Crystal & Space group & System & Functional & Remark & E$_{form}$ [eV] \\
\hline
alpha-aluminum & - & neutral interstitial H atom, relative to the pure elements, supercell of 27 atoms & PET-OMAD-S (machine-learned potential) & - & 0.72 \\
ZrSiC2 & R3m & neutral Zr-on-Si antisite, 28-atom cell, from the pure elements & MACE-MPA-0 (machine-learned potential) & - & -1.06 \\
tetragonal Nb$_4$CoP & #124 & neutral P-site vacancy, relative to the pure elements, supercell of 24 atoms & PBE & - & 3.08 \\
tetragonal tin ditelluride & #141 & neutral interstitial Cu atom, 24-site supercell, μ_Sn at the Sn-rich limit & MACE-MPA-0 (machine-learned potential) & - & -0.28 \\
hexagonal Zr$_5$Bi$_3$As & #193 & neutral As-site vacancy, relative to the pure elements, supercell of 36 atoms & LDA & doubtful: it includes the strain energy of another functional's geometry & 1.98 \\
rhombohedral ordered In$_{0.5}$Ga$_{1.5}$S$_3$ & #146 & neutral In self-interstitial, relative to the pure elements, supercell of 30 atoms & r2SCAN & doubtful & 1.67 \\
rhombohedral ordered Mg$_{0.6}$Zn$_{0.4}$O & #166 & neutral Mg-site vacancy (site 2 of 2), relative to the pure elements, supercell of 40 atoms & PBEsol & - & 7.78 \\
orthorhombic bismuth selenoiodide & #62 & neutral I antisite on the Se site, relative to the pure elements, supercell of 24 atoms & PBE+D3(BJ) & - & 0.65 \\
TiSnSe4 & P-3m1 & neutral Ti vacancy, 24-atom cell, from the pure elements & LDA & - & 5.17 \\
HfTa2C3 & P-3m1 & neutral Ta vacancy, 24-atom cell, from the pure elements & LDA & doubtful: it includes the strain energy of another functional's geometry & 6.37 \\
tetragonal ordered Hf$_{0.5}$Zr$_{0.5}$O$_2$ & #115 & neutral O-site vacancy (next to 2 Hf), relative to the pure elements, supercell of 24 atoms & PBE & - & 5.95 \\
monoclinic ordered Hf$_{0.5}$Zr$_{0.5}$H$_2$ & #12 & neutral Zr-site vacancy, relative to the pure elements, supercell of 24 atoms & RPBE & doubtful: it includes the strain energy of another functional's geometry & 2.20 \\
Ni2CuAl3 & P4mm & neutral Ni-on-Cu antisite, 24-atom cell, from the pure elements & PBEsol & - & -0.30 \\
rhombohedral SiC$_3$ & #160 & neutral C-site vacancy (next to 3 C and 1 Si), -0.75% biaxial strain in the (0001) plane (cubic {111}), 28-atom supercell, Si-rich conditions & WC & doubtful: it includes the strain energy of another functional's geometry & 3.03 \\
trigonal CuSb$_2$AlTe$_5$ & #156 & neutral Al antisite on the Cu site, relative to the pure elements, supercell of 36 atoms & PET-OMAD-S (machine-learned potential) & doubtful: it includes the strain energy of another functional's geometry & -0.66 \\
orthorhombic ordered Ga$_{0.25}$Al$_{0.75}$Sb$_{0.5}$As$_{0.5}$ & #38 & neutral Sb antisite on the Al site (site 2 of 2), relative to the pure elements, supercell of 32 atoms & PBE & doubtful: it includes the strain energy of another functional's geometry & 2.32 \\
monoclinic ordered Sn$_{0.75}$Ge$_{0.25}$O$_2$ & #10 & neutral O-site vacancy (site 1 of 4), relative to the pure elements, supercell of 24 atoms & SevenNet-0 (machine-learned potential) & - & 3.94 \\
monoclinic BiSb$_3$SeTe$_5$ & #8 & neutral Sb-site vacancy (site 3 of 3), relative to the pure elements, supercell of 30 atoms & PET-MAD-S 1.6+D3(BJ) (machine-learned potential) & - & 1.45 \\
GeSi5C6 & P3m1 & neutral Ge-on-Si antisite (site 4 of 5), 48-atom cell, from the pure elements & PBE & doubtful: it includes the strain energy of another functional's geometry & 1.46 \\
ZrTi3O8 & Cmmm & neutral Zr-on-Ti antisite (site 2 of 2), 24-atom cell, from the pure elements & MACE-MPA-0+D3(BJ) (machine-learned potential) & - & -0.66 \\
trigonal Ti$_2$Si$_3$C$_5$ & #156 & neutral Si-site vacancy (site 1 of 3), relative to the pure elements, supercell of 30 atoms & PBEsol & doubtful: it includes the strain energy of another functional's geometry & 7.36 \\
triclinic ordered AlP$_{0.2}$Sb$_{0.2}$As$_{0.6}$ & #1 & neutral As-site vacancy (site 1 of 3), relative to the pure elements, supercell of 30 atoms & r2SCAN & doubtful: it includes the strain energy of another functional's geometry & 4.43 \\
NbPS & Immm & neutral P vacancy, 30-atom cell, from the pure elements & r2SCAN & - & 1.47 \\
hexagonal InScS$_3$ & #194 & neutral In self-interstitial, relative to the pure elements, supercell of 30 atoms & PBE & doubtful & 0.99 \\